Relaxed structures from a DFT study of a free-standing (001) film of 6 cation layers cut from polar orthorhombic (Pca21) ZrO2; polar axis c, with 4 H2O taken up on each face and 1 × (H⁺ taken off on the positive face and H⁺ added on the negative face) per 27 Å² cell

They can include metastable forms, forms that only their symmetry keeps from distorting, and reference structures, such as a clean host or a free molecule. Many lattices were held, and may come from another functional. Learned potentials proposed many of the starting structures, and made any amorphous part.

A film (16 H, 32 O and 12 Zr atoms), relaxed in r2SCAN+rVV10:
60
Lattice="5.0622 0 0 0 5.2732 0 0 0 34.7" pbc="T T F"
H 1.683 4.508 7.011
H 4.402 4.105 7.137
O 2.597 4.871 7.117
O 0.19 3.722 7.406
H 2.47 0.492 7.471
H 0.134 3.585 8.369
H 2.78 4.218 8.607
O 2.169 1.389 9.524
H 1.454 2.061 9.5
O 2.875 4.079 9.59
H 3.993 5.211 9.872
O 4.613 0.626 10.239
O 0.358 3.302 10.294
Zr 3.67 2.449 10.794
Zr 1.37 5.028 10.821
O 2.313 1.212 12.084
O 2.73 3.857 12.069
O 4.651 1.955 12.718
O 0.392 4.601 12.754
Zr 1.326 2.782 13.348
Zr 3.701 0.161 13.362
O 2.306 1.387 14.63
O 2.719 4.021 14.623
O 4.661 0.671 15.244
O 0.36 3.3 15.24
Zr 3.686 2.464 15.888
Zr 1.334 5.094 15.881
O 2.303 1.224 17.169
O 2.71 3.864 17.168
O 4.664 1.944 17.768
O 0.347 4.579 17.765
Zr 3.681 0.159 18.424
Zr 1.332 2.793 18.421
O 2.309 1.402 19.717
O 2.704 4.036 19.714
O 4.664 0.687 20.297
O 0.342 3.315 20.287
Zr 3.696 2.465 20.971
Zr 1.311 5.099 20.964
O 2.709 3.881 22.246
O 2.279 1.248 22.257
O 0.3 4.52 22.796
O 4.674 1.898 22.859
Zr 3.649 0.153 23.504
Zr 1.358 2.802 23.473
O 2.644 4.004 24.735
O 2.247 1.359 24.767
H 0.623 0.619 25.21
H 4.38 2.698 25.333
O 4.778 0.285 25.356
O 0.187 3.115 25.429
H 5.037 4.145 25.473
H 2.44 1.44 25.72
H 2.532 4.043 25.705
H 3.97 0.826 26.746
H 1.303 3.452 27.219
O 3.258 1.146 27.36
O 2.205 3.714 27.454
H 2.658 2.861 27.615
H 2.843 0.333 27.689

A film (16 H, 32 O and 12 Zr atoms), relaxed in r2SCAN+rVV10:
60
Lattice="5.0622 0 0 0 5.2732 0 0 0 35" pbc="T T F"
H 2.401 0.432 7.04
H 2.416 2.015 7.02
O 1.822 3.858 7.347
O 2.858 1.224 7.375
H 0.869 3.827 7.479
H 2.206 3.9 8.264
H 2.403 1.331 8.93
O 2.868 4.067 9.817
H 3.586 4.742 9.841
O 2.148 1.455 9.891
H 1.026 2.585 10.121
O 0.409 3.279 10.49
O 4.633 0.652 10.714
Zr 3.661 2.399 11.128
Zr 1.342 5.106 11.127
O 2.284 1.25 12.384
O 2.717 3.868 12.376
O 0.396 4.601 13.049
O 4.632 2.001 13.079
Zr 3.712 0.166 13.644
Zr 1.342 2.806 13.682
O 2.328 1.39 14.933
O 2.745 4.034 14.93
O 4.688 0.67 15.542
O 0.396 3.311 15.57
Zr 3.715 2.463 16.188
Zr 1.362 5.108 16.196
O 2.341 1.235 17.474
O 2.748 3.871 17.473
O 4.702 1.95 18.068
O 0.388 4.593 18.085
Zr 3.717 0.165 18.731
Zr 1.368 2.8 18.727
O 2.344 1.408 20.019
O 2.741 4.041 20.02
O 4.7 0.695 20.603
O 0.38 3.32 20.599
Zr 3.73 2.471 21.277
Zr 1.347 5.106 21.269
O 2.315 1.256 22.558
O 2.745 3.891 22.552
O 0.336 4.535 23.107
O 4.702 1.908 23.168
Zr 3.682 0.162 23.817
Zr 1.39 2.811 23.773
O 2.709 3.97 25.044
O 2.238 1.333 25.063
H 0.633 0.669 25.509
H 4.386 2.809 25.548
O 4.792 0.331 25.677
O 0.22 3.145 25.714
H 0.047 4.17 25.795
H 2.442 1.466 26.007
H 2.577 4.062 26.007
H 4.05 1.079 27.006
O 3.296 1.307 27.615
O 2.462 4.035 27.806
H 3.338 2.24 27.871
H 1.511 3.931 27.906
H 2.661 4.98 27.98
